DFT results

## InGaZnO₄ (amorphous), In atom (bonded to 5 O at 2.10 to 2.21 Å), sample 5, generated by quenching, no defect introduced
HSE06 on r²SCAN geometries results
remark: such values missed their lab check, which had only other elements; a learned potential made the glass
¹¹⁵In quadrupolar coupling constant C_Q: 131 MHz

## magnesium-doped Hf₀.₅Zr₀.₅O₂ in the polar Pca2_1 phase, Mg on 3.12% of cation sites with compensating V_O on 1.56% of O sites, (111) layer biaxially strained by -3%, one Zr₁₆Hf₁₅MgO₆₃ quasirandom cell, no configurational averaging
r²SCAN+rVV10 results
effective coordination number around Mg: 5.5
d_mean(Mg), bond length: 2.067 Å
effective coordination number around Hf: 6.7
d_mean(Hf), bond length: 2.106 Å
effective coordination number around Zr: 6.7
d_mean(Zr), bond length: 2.123 Å

## interstitial C at the Σ3 (111)[1-10] symmetric tilt grain boundary in bcc Mo, one C atom per 0.17 nm² of boundary, pulled along its normal at 0 K with the lateral lattice held, 30-site bicrystal 4.5 Å across at its narrowest with boundaries 14 Å apart
DFT (r2SCAN) results
remark: a rearranged structure's, as it gave way in part first, so it may depend much on the loading steps
mean lateral stress (at the highest normal stress, tension positive): 24.4 GPa
shear stress on the boundary plane (at the highest normal stress): 0.0 GPa

## amorphous HfO₂ with 6.7 OH groups/nm², surface O atom (bonded to H and Hf, and to Hf of the adsorbate; 0.9 Å below the adsorbate-free surface's top heavy atom) beside the adsorbed product of the step O-HfCl3* + H2O → O-HfCl2(OH)* + HCl (earlier: HfCl4 binds at O-H and loses Cl as HCl), adsorption density 0.84 nm⁻²
PBEsol ΔSCF on r²SCAN+rVV10 geometries results
remark: its lab check passed, but had no case like this; one small patch, and a learned potential made the glass; the product may have lower forms
O 1s core ionization energy (relative to the vacuum level of the surface with no adsorbate, calibrated using one experimental peak): 536.60 eV
O 1s binding energy shift relative to the substrate peak: 2.09 eV

## amorphous Si2N2O with 1.7 NH2, 3.4 OH and 3.4 NH per nm², reaction N-H* + Si3H8 → N-SiH(SiH3)2* + H2, 1.18 nm² cell, gas at 10 Pa
transition-state theory on optB88-vdW//r²SCAN+rVV10 results
remark: r2SCAN+rVV10 missed its lab check on sticking probabilities; its edge-sharing tetrahedra may be unusually reactive; one patch of a glass that a learned potential made; the slab has a lower form; with estimated vibrations
log10 of the net turnover frequency in s⁻¹ at 150 °C, neglecting competing reactions: -13.2
log10 of the net turnover frequency in s⁻¹ at 250 °C, neglecting competing reactions: -10.9
log10 of the net turnover frequency in s⁻¹ at 350 °C, neglecting competing reactions: -9.4
log10 of the net turnover frequency in s⁻¹ at 450 °C, neglecting competing reactions: -8.3

## amorphous SiO₂ with 4.1 OH/nm², reaction Ru(chd)(CO)3 → Ru(chd)(CO)2* + CO (Ru(chd)(CO)3 = tricarbonyl(1,3-cyclohexadiene)ruthenium) at a full inhibitor layer of (dimethylamino)trimethylsilane (bound by SiMe3(NMe2) + H* → SiC3H9* + C2H7N; 2.8 per nm²), less one molecule per cell,, A = 1.45 nm², P = 10 Pa
transition-state theory on rev-vdW-DF2//r²SCAN+rVV10 results
remark: not checked against measurements; one patch of a glass that a learned potential made; the slab has a lower form; with estimated vibrations
kB T² d ln k/dT for the reaction from the adsorbed state at 250 °C: 1.69 eV
log10 of the rate constant from the adsorbed state in s⁻¹ at 250 °C: -2.4
log10 of the reaction probability at 250 °C: -16.1

## gaseous CF3CH2I⁺, doublet, cation of: 1,1,1-trifluoro-2-iodoethane
ωB97X-D3(BJ) results
Hirshfeld q_min(F): -0.05 e
highest Hirshfeld charge on any F atom: -0.03 e
Hirshfeld charge on the C atom not bonded to H: 0.22 e
total Hirshfeld charge of the CH₂ moiety: 0.16 e
net atomic charge of iodine in the Hirshfeld scheme: 0.76 e
Hirshfeld spin population on each F atom: 0.00

## CO on N/Ru(0001) at an N precoverage of 3.9 atoms/nm², periodic surface cell of 1.02 square nanometres
RPBE//rev-vdW-DF2 results
remark: the same calculation in rev-vdW-DF2 missed its lab check on clean surfaces; the search may have missed a lower arrangement of the layer
E_ads (negative if bound): -1.43 eV
coverage-induced change in adsorption energy from the clean surface (positive if weaker): 0.22 eV

## wurtzite aluminum nitride [No. 186], Ca-for-Al substitution, μ_tot(q = 0) = 1 μB, μ_tot(q = -1) = 0 μB
DD-r²SCAN results
remark: such barriers missed their lab check, and real ones can be far lower
Marcus-theory energy barrier to hole capture, initial charge -1: 0.14 eV

## Ge vacancy near the interface of coherently strained Si₀.₅Ge₀.₅ on a Si(001) substrate, at a depth of 2.1 Å in the Si₀.₅Ge₀.₅ from interface 1, with 2 Ge + 2 Si as nearest neighbors
hybrid DFT (HSE06) results
remark: one site in one model; this method missed its lab check
Franck–Condon (vertical) charge transition level, 0 → -1, above the Si₀.₅Ge₀.₅ valence band edge: 0.45 eV
reorganization energy in the final charge state, q = 0 → -1: 0.15 eV
Franck–Condon (vertical) charge transition level, -1 → 0, above the Si₀.₅Ge₀.₅ valence band edge: 0.16 eV
reorganization energy in the final charge state, q = -1 → 0: 0.14 eV
total mass-weighted displacement, 0/-1: 2.9 amu^½ Å

## cluster of 5 ruthenium atoms on a bare (101̄0)-oriented wurtzite ZnO substrate, unreacted with the surface
r²SCAN+rVV10 results
remark: this method missed its lab check; the flat form isn't level
energy of the heaped or upright form less the flat-lying form: -0.08 eV

## CoSi₂(111) (bare, Si-Co-Si termination), C atom (in CH3; bonded to 3 H, and to Si of the surface) of reacted ZnMe2 (split into CH3Zn (on Co) and CH3 (on Si)), adsorption density 0.91 nm⁻²
PBEsol ΔSCF on r²SCAN+rVV10 geometries results
remark: its lab check passed, but had no case like this; other products may be lower
binding energy Eb of the carbon 1s level with respect to the Fermi energy after calibration to one experimental line: 283.29 eV

## diamond (carbon), pair made of a C interstitial and a C interstitial, charge +1, C2h symmetry, local vibrational mode: the highest of 5 found about its light atoms, shared by the defect's C and C
DFT (r2SCAN) results
remark: the defect has a further local mode, which wasn't calculated
ν_harm: 1975 1/cm
harmonic wavenumber for ¹²C → ¹³C isotopic substitution at both C sites of the defect: 1928 1/cm

## decomposition CH₃I* → CH₃* + I* over Si-terminated IrSi(011), indexed with b < a < c
rev-vdW-DF2 results
stretched C-I bond length in the TS geometry (bond breaking): 2.62 Å
imaginary frequency of the transition state (magnitude, rigid slab): 357 1/cm
total net Bader charge of the adsorbed species in the TS geometry: -0.10 e
ΔE_ZPE‡ for the forward reaction: -0.04 eV

## clean α-Al₂O₃(0001), C atom (bonded to 2 C and N) of intact adsorbed aniline, adsorption density 0.73 nm⁻²
r²SCAN on r²SCAN+rVV10 geometries results
Bader atomic charge q(C) in the electronic ground state: 0.19 e
q_Bader(C) with the core hole (hole charge included): -0.87 e
Bader electrons gained by the adsorbate upon core-hole creation (overestimates the charge transfer): 0.18

## cubic SrTiO3 [Pm-3m], interstitial Fe
DFT (r2SCAN) results
remark: this charge state isn't settled
nearest-neighbour Fe–O distance, charge state +2: 1.88 Å
nearest-neighbour Fe–O distance, charge state +1: 1.89 Å